TiFeS2 (space group P-3m1), (10-10) surface, 8.7 Å film | DFT (PBE) | magnetic moment per atom: 0.57 Bohr magnetons per atom
NiAs-type CrSb (space group P63/mmc), (10-10) surface, 13.9 Å film | DFT (PBEsol) | magnetic moment per atom: 1.46 Bohr magnetons per atom
TiBiSc2O6 (space group R3) | DFT (PBE) | magnetic moment per atom: 0.10 Bohr magnetons per atom
YTiSi (space group P4/nmm), (100) facet, 6.1-Å-thick slab | DFT (r2SCAN) (remark: doubtful) | magnetic moment per atom: 0.41 Bohr magnetons per atom
Co (space group Fm-3m), (110) facet, 8.6-Å-thick slab | DFT (PBE) | magnetic moment per atom: 1.70 Bohr magnetons per atom
perovskite YCrO3, (100) facet, 11.0-Å-thick slab | PBE+U (remark: not the ground state) | magnetic moment per atom: 0.60 Bohr magnetons per atom
hcp Ni (space group P63/mmc), (0001) facet, 4.0-Å-thick slab | vdW-DF-C09 | magnetic moment per atom: 0.69 Bohr magnetons per atom
TiCrO4 (space group Cmmm) | revPBE+U | magnetic moment per atom: 0.33 Bohr magnetons per atom
Hf2VSe6 (space group C2/m) | PBE+D3(BJ) | magnetic moment per atom: 0.13 Bohr magnetons per atom
CdCl2-type CoCl2, free-standing 2D crystal, 2 monolayers | PBEsol0 | magnetic moment per atom: 1.00 Bohr magnetons per atom
D019 Fe3Ge (space group P63/mmc) | DFT (PBE) | magnetic moment per atom: 1.55 Bohr magnetons per atom; vs lab value: saturation moment per atom 1.65 μB (Ni3Sn type (D019), extrapolated to 0 K)
Fe2CoPd (space group P4/mmm), (110) surface, 5.7 Å film | DFT (PBE) | magnetic moment per atom: 1.98 Bohr magnetons per atom
CdCl2-type NiCl2 (space group R-3m), sheet, 3 layers | PBE+D3(BJ) | magnetic moment per atom: 0.67 Bohr magnetons per atom
VO2, thin (100)-oriented layer, t ≈ 11 Å, outermost O atoms replaced with S | vdW-DF-C09 | magnetic moment per atom: 0.32 Bohr magnetons per atom
MnCoP (space group Pnma) | DFT (r2SCAN) | magnetic moment per atom: 1.03 Bohr magnetons per atom; vs lab value: saturation moment per atom 1 μB (approximate)
Co2GaSn (space group P4/mmm), (110) facet, 4.3-Å-thick slab | DFT (PBE) | magnetic moment per atom: 0.52 Bohr magnetons per atom